DFT results

r²SCAN predicts that a Ga atom (neighbours O at 1.83, 1.83 and 1.94 Å; H at 1.58 Å; nearest metal Ga at 3.05 Å; 1.58 Å from the defect) at an O vacancy holding one H (charge +1; as H on metal; the missing O was bonded to 3 Ga; nearest metals Ga at 1.9 Å, Ga at 2.2 Å, Ga at 2.6 Å, Ga at 2.7 Å and Ga at 2.9 Å) in am-Ga$_{2}$O$_{3}$ (remark: not checked against measurements; a learned potential made the glass; without the cell's charged background, about 0.2 eV higher per unit of positive charge; with the core hole its sign may differ) has a ΔE$_{B}$(Ga 1s, initial state) with respect to the pristine-film Ga average of -0.05 eV and an initial-state gallium 1s core-electron binding energy minus that of the same atom without the defect of -0.11 eV.
PBEsol on r²SCAN+rVV10 geometries predicts that a short-circuited metal-ferroelectric-metal capacitor with (001)-oriented Pca21 Hf$_{0.5}$Zr$_{0.5}$O$_{2}$ and RuAl(110) electrodes (8 cation planes thick, ordered alloy, CsCl-type RuAl strained to fit the film, abrupt single-domain model, polarization counted from cubic fluorite, with 1 O added for each outermost cation at its top interface, polarized away from the top interface) (remark: the same calculation in HSE06 missed its lab check; an electrode reconstructed) has an electron barrier height for polarization directed away from the interface of 1.43 eV, an electron Schottky barrier height with polarization pointing toward the interface of 1.50 eV, a Schottky barrier for holes Φ$_{Bp}$ (P away from the contact) of 2.62 eV and a p-type SBH (polarization into the interface) of 2.55 eV.
r²SCAN + T-matrix and Boltzmann transport gives bismuth incorporated on the silicon sublattice (BiSi) in β-Si$_{3}$N$_{4}$ (q = -1, Bi relaxed off-site to a vacancy–interstitial-like geometry, no electron–phonon scattering, defect density 1e20 cm⁻³, isotropic average) (remark: this method missed its lab check on dopants that give free carriers; the defect's scattering is probably a little low; this method makes the pure crystal's conductivity far too high) a phonon thermal conductivity at 300 K with mean free paths limited to 20 nm by boundary scattering of 15.6 W/mK, a phonon thermal conductivity at 300 K with mean free paths limited to 100 nm by boundary scattering of 26.2 W/mK and a phonon thermal conductivity at 300 K with mean free paths limited to 1000 nm by boundary scattering of 35.7 W/mK.
GGA-PBEsol predicts that Mo diffusion along the coincidence interface of Ru(0001) with O-terminated α-quartz SiO2(0001) (13:4 surface unit cells, twist angle 13.9°, in-plane strain in SiO$_{2}$ of -0.9% and -0.9%) (remark: the same calculation in r2SCAN missed its lab check; an idealized interface; metastable, as the host can rebuild around the defect) has a ΔE$_{seg}$ (reference: most stable solute site in bulk Ru, negative = segregation favored) of -1.15 eV.
r²SCAN predicts that the bound O–vacancy pair, with the vacancy on the Nb site, in Nb$_{2}$N [P$\bar{3}$1m] (remark: not checked against measurements) has a common logarithm of the vacancy content per matrix atom that puts half of the O in O–vacancy complexes at 100 °C of -16.8, a common logarithm of the vacancy content per matrix atom that puts half of the O in O–vacancy complexes at 400 °C of -9.7 and a common logarithm of the vacancy content per matrix atom that puts half of the O in O–vacancy complexes at 800 °C of -6.4.
r²SCAN gives an O atom (bonded to 3 Ga at 1.80 to 2.18 Å) in a-Ga-Zn-O (cation ratio Ga:Zn = 5:1) (quenched, defect-free, sample ID 5) (remark: such values missed their lab check; a learned potential made the glass; the sign means little, as η is near 1) a ¹⁷O quadrupolar coupling constant C_Q of 5.05 MHz and an electric-field-gradient (EFG) asymmetry η of 0.96.
r²SCAN ΔSCF on r²SCAN+rVV10 geometries predicts that a surface Hf atom (bonded to 4 O, and to O of the adsorbate; 0.7 Å below the adsorbate-free surface's top heavy atom) beside intact adsorbed AlMe2(OiPr) on clean m-HfO$_{2}$(001) (adsorbate coverage of 0.95 per nm²) (remark: its lab check passed, but had no case like this; the surface is metastable, as it has a lower form; its calibration, in a metal, may not carry over; at best metastable, as a reacted form is lower; a bond of the surface opens; less sure for a transition metal in a compound) has a BE(Hf 4f7/2) relative to E$_{vac}$ of the surface prior to adsorption (single-line experimental calibration) of 22.12 eV.
PBEsol ΔSCF on r²SCAN+rVV10 geometries gives an O atom (in H2IO3Si; bonded to O and Si) of the adsorbed product of the step O-SiH2I* + O3 → O-SiHI(OOOH)* (earlier: SiH2I2 binds at O-H and loses I as HI) on α-cristobalite SiO$_{2}$(101) slab with single (Q3) silanols at a coverage of 4.9 nm⁻² (adsorbate coverage of 0.61 per nm²) (remark: not checked against measurements; the product may have lower forms) an O 1s core-level shift with respect to O bound to another O in gaseous O$_{3}$ of -2.83 eV.
HSE06-D3(BJ)//r²SCAN+rVV10 gives the etch step (*Si)2(*SiI)SiI + H2O(g) → (*Si)2(*SiI)Si(OH) + HI(g) (H2O replacing I) on Si(100)-(2×1), with one I on each dimer atom (1.18 nm² cell) (remark: r2SCAN+rVV10 missed its lab check on barriers; a higher saddle may lie on the way; includes the strain of a crowded layer) a reaction barrier measured from the adsorbed initial state of 1.06 eV, a transition-state energy relative to the separated reactants of 0.88 eV, an E(TS) − E(adsorbed products) of 1.04 eV and an overall E$_{a}$ (max. rise from any state to a later one, incl. desorption) of 1.06 eV.
r²SCAN predicts that rhenium incorporated on the rhodium sublattice (ReRh) in RhAl [Pm$\bar{3}$m] (remark: not checked against measurements) has a dissolution energy of Re with elemental bulk Re and Rh as reference states of 1.75 eV.
r²SCAN with half a core hole gives an O atom (neighbours Ga at 1.81 Å (which has 5 O), Ga at 1.83 Å (5 O), In at 2.09 Å (6 O)) in amorphous In-Ga-Zn-O (In:Ga:Zn = 2:3:1) (defect-free, melt-quenched sample 6, broadened by 1 eV, energy scale aligned to the experimental peak of ZnO) (remark: not checked against measurements; a learned potential made the glass) an O K-edge XAS peak cross-section (1st of 3 peaks) of 0.76 Mb, a X-ray absorption cross-section σ at the 2nd of 3 O K-edge peaks of 1.00 Mb and a peak absorption cross section σ$_{peak}$ at the oxygen K edge (3rd peak out of 3) of 0.90 Mb.
DD-RSH-CAM gives vanadium incorporated on the gallium sublattice in CuAu-ordered Ga$_{0.5}$Al$_{0.5}$As (alloy with ordered site occupancies) a shortest V–As separation, defect charge 0 of 2.48 Å, a displacement of V from the lattice site in charge state 0 of 0.02 Å, a shortest V–As separation, defect charge -1 of 2.54 Å and a displacement of V from the lattice site in charge state -1 of 0.15 Å.
RPBE//r²SCAN+rVV10 predicts that the reaction Ga(CH3)3(g) + H* → Ga(CH3)2* + CH4(g) (exchange with a surface group; the molecule's C atom bonds to the surface group's H atom, and the rest of the molecule stays on the surface) at a surface P atom on H-terminated GaP(001)-(2×2) (a single H on every dimer, surface cell of 1.18 nm²) (remark: not checked against measurements) has an overall reaction energy, from separated reactants to separated products of -0.60 eV, a reaction energy from separated reactants to separated products, best site found of -0.78 eV, an energy change from separated reactants to products still adsorbed on the surface of -0.44 eV and an energy of desorption of the gaseous product of -0.16 eV.
r²SCAN molecular dynamics gives the recoil ejection of H from the surface of clean Mo(110) surface after addition of 28.6 H/nm² (hydrogen at the very top of the slab, attached through 1 H–Mo bond, recoiling perpendicularly outward, 0 K, 0.84 nm² cell) (remark: not checked against measurements) an estimated residual outward kinetic energy of H after escape, for a recoil energy of 2.838 eV of 0.08 eV and an estimated residual outward kinetic energy of H after escape, for a recoil energy of 4.105 eV of 1.36 eV.
r²SCAN+rVV10 + harmonic transition-state theory on rescaled rev-vdW-DF2 geometries and vibrations gives outward diffusion of H at the stepped Ir(211) surface (the most weakly bound atom of an adsorbed layer of 15.1 H atoms/nm² (11 per cell), with the others left on the surface, from its most stable site up to 2.15 Å deep to that on the surface, no tunneling) (remark: not checked against measurements; a lower route may have been missed; almost no barrier, so only a formal rate) a lg(k/s⁻¹) at 200 °C of 12.7, a lg(k/s⁻¹) at 300 °C of 12.8 and a lg(k/s⁻¹) at 400 °C of 12.9.
rev-vdW-DF2 gives the reaction Cu(Cp)* → Cu(cyclo[CCHCHCHCH])* + H* on Cu(111) a length of the breaking C-H bond in the transition state of 1.77 Å, a magnitude of the imaginary frequency at the transition state in the rigid-slab approximation of 1072 1/cm, a net adsorbate charge at the transition state from Bader analysis of -0.38 e and a change in forward activation energy on including zero-point energy of -0.23 eV.